{"formula": "C dangling bond back-bonded to three Si atoms near the SiO2/4H-SiC(11-20) interface", "case": "0.9 Å into the 4H-SiC from interface 1", "xc": "HISS", "remark": "one site in one model; the same calculation in HSE06 failed its lab check", "position of the 0/-1 charge transition level relative to the valence-band maximum of 4H-SiC [eV]": 2.33}
{"formula": "dissociative electron capture by RhF(NH2) in the gas phase giving RhF + NH2⁻", "xc": "PBE0-D3(BJ)//ωB97X-D3(BJ)", "remark": "not checked against measurements; a ground state's spin is unsure", "0 K thermochemical threshold energy [eV]": 2.32}
{"formula": "free-standing HfO2 slab (parent phase: polar orthorhombic Pca21, orientation: (011), cation layers: 8)", "case": "polar axis c, 1×2 cell, with 3 × (OH⁻ added on the positive face and H⁺ added on the negative face) per 74 Å² cell", "xc": "r2SCAN+rVV10", "remark": "not checked against measurements; it may have no barrier to the lower form; only metastable", "relaxation of the metal-layer spacing d_1,2 compared with the bulk crystal (first layer on the positive side of the polarization) [%]": -14.4, "relaxation of the metal-layer spacing d_2,3 compared with the bulk crystal (first layer on the positive side of the polarization) [%]": 6.9, "relaxation of the metal-layer spacing d_3,4 compared with the bulk crystal (first layer on the positive side of the polarization) [%]": -2.4, "relaxation of the metal-layer spacing d_4,5 compared with the bulk crystal (first layer on the positive side of the polarization) [%]": 0.9, "relaxation of the metal-layer spacing d_5,6 compared with the bulk crystal (first layer on the positive side of the polarization) [%]": -0.3, "relaxation of the metal-layer spacing d_6,7 compared with the bulk crystal (first layer on the positive side of the polarization) [%]": 2.3}
{"formula": "amorphous In-Ga-Zn oxide (In:Ga:Zn = 10:1:1)", "case": "In atom (bonded to 6 O at 2.12 to 2.42 Å), defect-free, quenched sample 4", "xc": "DFT (r2SCAN)", "remark": "such values missed their lab check, which had only other elements; a learned potential made the glass", "nuclear quadrupole interaction constant C_Q(¹¹⁵In) [MHz]": 172, "quadrupolar asymmetry parameter ηQ": 0.70}
{"formula": "aqueous cleavage of the Si-O bond of SiF3-OSi(CH3)3 (a cluster model of a silylated oxide or low-k film) by F⁻", "case": "3 further explicit waters, etchant at 1 mol/L, associative path", "xc": "r2SCAN-D4/SMD//B3LYP-D4", "remark": "this method missed its lab check; the change with temperature is unreliable", "log10(k_Eyring/s⁻¹) per bond at 80 °C with 1 mol/L etchant": 6.7}
{"formula": "aqueous-phase scission of the silicon–oxygen bond in SiF3-OSi(OH)3 (a molecular model for SiO2) by NH3", "case": "3 further explicit waters, etchant at 1 mol/L, associative path", "xc": "LC-ωPBE-D3(BJ)/SMD//B3LYP-D4", "remark": "this method missed its lab check; in ωB97M-V/SMD it lies below a neighboring minimum, so is no barrier from that side", "Gibbs energy ΔG of transition state 3 (involving 2 hydrogen transfers) at 25 °C referenced to the reactants at infinite separation [kJ mol⁻¹]": 4.9, "ΔG(isolated reactants → H-transfer TS4) at 25 °C [kJ mol⁻¹]": 1.6}
{"formula": "a-Al2O3 slab with 7.2 surface OH per nm²", "case": "reaction [C5H5N]* + Mo(CO)6 → [C5H5N]Mo(CO)5* + CO at a full inhibitor layer of pyridine (bound by pyridine → pyridine*; 0.9 per nm²), 1.11 nm² cell", "xc": "r2SCAN+rVV10", "remark": "not checked against measurements; a product has no bond to the surface, and might desorb; one patch of a glass that a learned potential made; other bonds change too; the slab has a lower form", "ΔEr for forming the adsorbed products from the non-interacting reactants [eV]": 0.52, "ΔE, separated reactants → separated products [eV]": 0.80}
{"formula": "α-cristobalite SiO2(101) slab terminated by 4.9 single Si–OH groups per nm² of surface", "case": "etch step (*O)2HfF2 + HF(g) + H2O(g) → (*O)HfF3 + *OH + H2O(g) (HF breaking the Hf-O back bond, with H2O as the proton's relay; once the site has reacted with 1 HF; Hf in place of the reacting Si atom; the site also has a dative bond to *OH), 1.63 nm² cell", "xc": "rev-vdW-DF2//r2SCAN+rVV10", "remark": "not checked against measurements; other bonds change too", "ΔE on going from isolated reactants to isolated products at the preferred site among those tested [eV]": -0.61}
{"formula": "neutral Mg atom interacting with a neutral V atom in vacuum", "case": "lowest electronic state found, relative to the separate atoms", "xc": "scalar-relativistic PBE0", "remark": "not checked against measurements", "pair potential V(r) at r = 1.6 Å [eV]": 6.538, "pair potential V(r) at r = 1.8 Å [eV]": 3.350, "pair potential V(r) at r = 2 Å [eV]": 1.585, "pair potential V(r) at r = 2.2 Å [eV]": 0.472, "pair potential V(r) at r = 2.4 Å [eV]": -0.111, "pair potential V(r) at r = 2.6 Å [eV]": -0.379}
{"formula": "monoclinic ZrO2(-111), hydroxylated (4.5 bridging OH per nm²)", "case": "tetrakis(dimethylamido)zirconium adsorbed on a full inhibitor layer of bis(dimethylamino)dimethylsilane (bound by SiMe2(NMe2)2 + H* → SiC4H12N* + C2H7N; 2.3 per nm²), less one molecule per cell,, 1.33 nm² cell", "xc": "r2SCAN+rVV10", "remark": "not checked against measurements", "adsorption energy of the intact molecule, negative when bound [eV]": -2.08}
{"formula": "C2H2(ads) → 2 CH(ads) on CoSi2(111) with Si termination", "xc": "RPBE//rev-vdW-DF2", "remark": "the saddle has no imaginary mode on a rigid slab", "forward barrier Ea,fwd, referenced to the adsorbed reactant [eV]": 1.97, "transition-state level on the energy profile, with the gas-phase reactant as zero [eV]": 0.13}
{"formula": "gas-phase reaction TiI4 + H2 → TiHI3 + HI", "xc": "ωB97M-V//PBE0-D3(BJ) in PySCF", "remark": "not checked against measurements", "HTS − ΣH(separated reactants) at 298 K, one step [kJ mol⁻¹]": 156.9}